Computed values

Q: What does r2SCAN+rVV10 give for one Ne atom in HfAl$_{2}$O$_{5}$ in non-crystalline form (static, min.-energy site, 1 cell, d(center–nearest atom) = 2.43 Å in pristine glass, min. contact d(Ne···O) = 2.54 Å) (remark: a learned potential made the glass)?
A: The Bader atomic charge Q(Ne) is -0.04 e, the maximum atomic displacement of the glass is 0.13 angstrom and the energy cost of deforming the glass is 0.06 eV.